crystal, symmetry, functional, bulk modulus B0 [GPa]
In4PAs2Sb, P-42m, PET-OMAD-S (machine-learned potential), 52
monoclinic Cu2AlInW4O16, #5, PET-MAD-S 1.6 (machine-learned potential), 130